- Y10BC (C2/m): HSE (remark: doubtful: the cell and its end members may not have kept one structure) energy of mixing ΔE_mix (reference states: Y5C and Y5B, both in space group R-3m) -0.144 meV/atom